DFT results

Compound; Symmetry; System; Method; Formation energy from the elements [eV/atom]
hexagonal TiCo3B2; P6/mmm; spin-restricted; DFT-PBE; -0.5